{"formula": "Mo (110), bare", "case": "phenol adsorbed, 1.12 nm² of surface per supercell", "xc": "r²SCAN+rVV10", "minimum C(molecule)–Mo(surface) distance [Å]": 2.20, "minimum O(molecule)–Mo(surface) distance [Å]": 2.39, "maximum C-C bond elongation in the molecule upon adsorption [%]": 5, "adsorbate net charge from Bader analysis [e]": -1.02}